Simulation summary

crystal, case, functional, remark, transition level above valence band of 4H-SiC (+1/-1) [eV]
H interstitial near the SiO2/4H-SiC(1-100) interface, "5.6 Å into the 4H-SiC from interface 2, bonded to 1 C at charge +1, bonded to 4 Si at charge -1", HISS, one site in one model; the same calculation in HSE06 missed its lab check, 2.12